Simulation summary

## cooperite (PtS), (001) plane strained biaxially by -1%
PBEsol results
remark: without LO-TO splitting
highest zone-center phonon frequency: 477 cm⁻¹

## galaxite (Al2MnO4)
LDA results
largest spin moment on one atom: 4.694 μB
experimental value: ordered moment = 3.91 μB (cubic, for Mn, 4.2 K)